| formula | symmetry | case | theory | remark | result |
|---|---|---|---|---|---|
| 2H-AlN | - | C at an interstitial site, charge -2, no free-carrier scattering, 1e20 defects/cm³, averaged over directions | PBEsol (partly with r²SCAN force constants) + T-matrix and Boltzmann transport | the same calculation in r2SCAN missed its lab check on dopants that give free carriers; the defect's scattering is probably a little low; from a small supercell, whose images affect the defect strongly | κ_L (300 K, boundary MFP 20 nm) 25.3 W m-1 K-1; κ_L (300 K, boundary MFP 100 nm) 48.7 W m-1 K-1; κ_L (300 K, boundary MFP 1000 nm) 78.5 W m-1 K-1 |
| 3C-SiC | No. 216 | Rh at the C position, charge +1, no free-carrier scattering, 1e20 defects/cm³ | r²SCAN + T-matrix and Boltzmann transport | this method missed its lab check on dopants that give free carriers; may not be converged in the phonon mesh | LTC at 300 K with the defect modelled solely by its mass difference ΔM 206 W m-1 K-1 |
| diamond cubic Si | No. 227 | Cr substitutional, neutral, 2 unpaired electrons, 1e20 defects/cm³ | HSE06 (partly with r²SCAN force constants) + T-matrix and Boltzmann transport | the same calculation in r2SCAN missed its lab check; leaves out scattering by the defect's spin or reorientation; from a small supercell, whose images affect the defect strongly | κ_L (300 K, boundary MFP 20 nm) 13.0 W m-1 K-1; κ_L (300 K, boundary MFP 100 nm) 24.5 W m-1 K-1; κ_L (300 K, boundary MFP 1000 nm) 39.4 W m-1 K-1 |
| cubic diamond (C) | - | Bi substitutional, charge +1, no free-carrier scattering | PBEsol (partly with r²SCAN force constants) + T-matrix and Boltzmann transport | the same calculation in r2SCAN missed its lab check on dopants that give free carriers; rough, as it's largely extrapolated to long waves; from a small supercell, whose images affect the defect strongly | lattice thermal conductivity at 300 K for a defect concentration of 1 × 10²¹ cm⁻³ 78.8 W m-1 K-1 |
| c-BAs | - | Fe at the B position, neutral, 1 unpaired electron | r²SCAN + T-matrix and Boltzmann transport | this method missed its lab check; leaves out scattering by the defect's spin or reorientation; rough, as it's largely extrapolated to long waves; rough, as its spin state depends on the k-points | lattice thermal conductivity at 300 K for a defect concentration of 1 × 10²¹ cm⁻³ 14.3 W m-1 K-1 |
| β-Si₃N₄ | - | P at the Si position, charge -1, P relaxed off the site, like an interstitial beside a vacancy, no free-carrier scattering, 1e20 defects/cm³, averaged over directions | HSE06 (partly with r²SCAN force constants) + T-matrix and Boltzmann transport | the same calculation in r2SCAN missed its lab check on dopants that give free carriers; the defect's scattering is probably a little low; this method makes the pure crystal's conductivity far too high | κ_L (300 K, boundary MFP 20 nm) 18.3 W m-1 K-1; κ_L (300 K, boundary MFP 100 nm) 37.4 W m-1 K-1; κ_L (300 K, boundary MFP 1000 nm) 72.4 W m-1 K-1 |
| GaInZnO₄ | No. 160 | Nb at the In position, ordered model, charge +2, no free-carrier scattering, 1e20 defects/cm³ | r²SCAN + T-matrix and Boltzmann transport | this method missed its lab check on dopants that give free carriers; the defect's scattering is probably a little low; the change in the bonds probably reaches beyond the atoms calculated; the real, disordered material conducts heat much less well | in-plane (⊥ c) lattice thermal conductivity at 300 K 22.0 W m-1 K-1; κ_L ∥ c at 300 K 17.1 W m-1 K-1 |
| zinc-blende AlP | F-43m | Ti on Al's site, charge +1, no free-carrier scattering, 1e20 defects/cm³ | r²SCAN + T-matrix and Boltzmann transport | this method missed its lab check on dopants that give free carriers; the defect's scattering is probably a little low | LTC at 300 K with the defect modelled solely by changes in interatomic force constants 68.2 W m-1 K-1 |
| cubic In₂O₃ | - | P at the In position, C2-symmetric In site, charge +2, no free-carrier scattering | PBEsol (partly with r²SCAN force constants) + T-matrix and Boltzmann transport | the same calculation in r2SCAN missed its lab check on dopants that give free carriers; the defect's scattering is probably a little low; rough, as it's largely extrapolated to long waves | lattice thermal conductivity at 300 K for a defect concentration of 1 × 10²¹ cm⁻³ 3.71 W m-1 K-1 |
| monoclinic Ga₂O₃ | - | N at the O position, threefold (two tetrahedral Ga neighbors) O site, charge -1, no free-carrier scattering, 1e20 defects/cm³, averaged over directions | r²SCAN + T-matrix and Boltzmann transport | this method missed its lab check on dopants that give free carriers; the defect's scattering is probably a little low | κ_L (300 K, boundary MFP 20 nm) 5.94 W m-1 K-1; κ_L (300 K, boundary MFP 100 nm) 9.79 W m-1 K-1; κ_L (300 K, boundary MFP 1000 nm) 14.9 W m-1 K-1 |
| corundum (Al₂O₃) | - | Ba at the Al position, charge -1, Ba relaxed off the site, no free-carrier scattering, 1e20 defects/cm³, averaged over directions | r²SCAN + T-matrix and Boltzmann transport | this method missed its lab check on dopants that give free carriers; the defect's scattering is probably a little low | LTC at 300 K with the defect modelled solely by changes in interatomic force constants 31.8 W m-1 K-1 |
| zinc-blende GaAs | F-43m | Li on Ga's site, charge -2, no free-carrier scattering, 1e20 defects/cm³ | HSE06 (partly with r²SCAN force constants) + T-matrix and Boltzmann transport | the same calculation in r2SCAN missed its lab check on dopants that give free carriers; the change in the bonds probably reaches beyond the atoms calculated; from a small supercell, whose images affect the defect strongly | LTC at 300 K with the defect modelled solely by its mass difference ΔM 37.4 W m-1 K-1 |
| MgO | No. 225 | As at the Mg position, charge +3, no free-carrier scattering, 1e20 defects/cm³ | r²SCAN + T-matrix and Boltzmann transport | this method missed its lab check on dopants that give free carriers; the defect's scattering is probably a little low | LTC at 300 K with the defect modelled solely by changes in interatomic force constants 43.3 W m-1 K-1 |
| c-BN | - | Zn at the B position, charge -1, no free-carrier scattering, 1e20 defects/cm³ | PBEsol (partly with r²SCAN force constants) + T-matrix and Boltzmann transport | the same calculation in r2SCAN missed its lab check on dopants that give free carriers; the defect's scattering is probably a little low | LTC at 300 K with the defect modelled solely by changes in interatomic force constants 530 W m-1 K-1 |
| cubic InP | No. 216 | vacant In lattice site, charge -3, no free-carrier scattering | HSE06 (partly with r²SCAN force constants) + T-matrix and Boltzmann transport | the same calculation in r2SCAN missed its lab check on dopants that give free carriers; the defect's scattering is probably a little low; the change in the bonds probably reaches beyond the atoms calculated; from a small supercell, whose images affect the defect strongly; a lower structure may have been missed; this charge state may not be the stable one | lattice thermal conductivity at 300 K for a defect concentration of 1 × 10¹⁷ cm⁻³ 70.8 W m-1 K-1; phononic thermal conductivity at 300 K with 1 × 10¹⁸ defects per cubic centimeter 64.2 W m-1 K-1; lattice heat conductivity for 1 × 10¹⁹ defects per cubic centimeter at 300 K 40.4 W m-1 K-1; phononic thermal conductivity at 300 K with 1 × 10²⁰ defects per cubic centimeter 16.6 W m-1 K-1 |
| c-BP | - | W at the B position, charge +1, 2 unpaired electrons, no free-carrier scattering, 1e20 defects/cm³ | HSE06 (partly with r²SCAN force constants) + T-matrix and Boltzmann transport | the same calculation in r2SCAN missed its lab check on dopants that give free carriers; leaves out scattering by the defect's spin or reorientation; from a small supercell, whose images affect the defect strongly | LTC at 300 K with the defect modelled solely by its mass difference ΔM 133 W m-1 K-1; LTC at 300 K with the defect modelled solely by changes in interatomic force constants 192 W m-1 K-1 |
| tetragonal rutile SnO₂ | - | Au at the Sn position, charge +1, no free-carrier scattering, 1e20 defects/cm³, averaged over directions | PBEsol (partly with r²SCAN force constants) + T-matrix and Boltzmann transport | the same calculation in r2SCAN missed its lab check on dopants that give free carriers; the defect's scattering is probably a little low | κ_L (300 K, boundary MFP 20 nm) 9.67 W m-1 K-1; κ_L (300 K, boundary MFP 100 nm) 17.3 W m-1 K-1; κ_L (300 K, boundary MFP 1000 nm) 26.1 W m-1 K-1 |
| wurtzite GaN | No. 186 | Zr at the Ga position, charge +1, no free-carrier scattering, 1e20 defects/cm³, averaged over directions | r²SCAN + T-matrix and Boltzmann transport | this method missed its lab check on dopants that give free carriers; the defect's scattering is probably a little low | LTC at 300 K with the defect modelled solely by changes in interatomic force constants 165 W m-1 K-1 |
| monoclinic HfO₂ | No. 14 | vacant Hf lattice site, charge -4, no free-carrier scattering, averaged over directions | PBEsol (partly with r²SCAN force constants) + T-matrix and Boltzmann transport | the same calculation in r2SCAN missed its lab check on dopants that give free carriers; the defect's scattering is probably a little low; the change in the bonds probably reaches beyond the atoms calculated; the host's anharmonic force constants fit less well than usual; a lower structure may have been missed; this charge state may not be the stable one | lattice thermal conductivity at 300 K for a defect concentration of 1 × 10¹⁷ cm⁻³ 13.1 W m-1 K-1; phononic thermal conductivity at 300 K with 1 × 10¹⁸ defects per cubic centimeter 13.0 W m-1 K-1; lattice heat conductivity for 1 × 10¹⁹ defects per cubic centimeter at 300 K 12.1 W m-1 K-1; phononic thermal conductivity at 300 K with 1 × 10²⁰ defects per cubic centimeter 8.16 W m-1 K-1; lattice thermal conductivity at 300 K for a defect concentration of 1 × 10²¹ cm⁻³ 3.44 W m-1 K-1 |